Calculated properties

Ga<sub>3</sub>P<sub>2</sub>N (space group Cc), -0.8% [010] uniaxial strain by SevenNet-l3i5 (machine-learned potential) → energy relative to the unstrained cell 0.370 meV/atom, uniaxial stress, positive in tension -0.851 GPa